First-principles data

[r2SCAN meta-GGA] RhPd₂Be₃ in P4/mmm: formation energy from the elements = -0.7 eV atom⁻¹
[r2SCAN meta-GGA] SrAgAu in C2/m: formation energy from the elements = -0.6 eV atom⁻¹
[r2SCAN+rVV10] C₁₉H₁₇Cl₂PPd in P1̄: formation energy from the elements = -0.1 eV atom⁻¹
[r2SCAN+U] Rb₂Cu(H₂P₂O₇)₂·2H₂O in P1̄: formation energy from the elements = -1.9 eV atom⁻¹
[r2SCAN+U] BaFe₂Nb₂O₉ in Fmm2: formation energy from the elements = -2.6 eV atom⁻¹
[r2SCAN+rVV10] CsInPu₂Cl₈ in P2/m: formation energy from the elements = -2.1 eV atom⁻¹
[r2SCAN meta-GGA] AuZnAl₄ in P4/mmm: formation energy from the elements = -0.2 eV atom⁻¹
[r2SCAN+rVV10] BaTiSe₂S in P4/mmm: formation energy from the elements = -1.8 eV atom⁻¹